[r2SCAN+rVV10] clean Si(001)-2×1, reaction Ga(CH3)3(g) → Ga(CH3)2* + CH3* (dissociative adsorption; the two halves go to the two atoms of one dimer) at whichever two nearby dimer atoms give the lowest path (bare Si and bare Si), 2.36 nm² cell: ΔZPE_ads before reaction = 0.02 eV, zero-point vibrational energy (ZPVE) correction to the reaction energy of the product relative to the separated reactants = 0.07 eV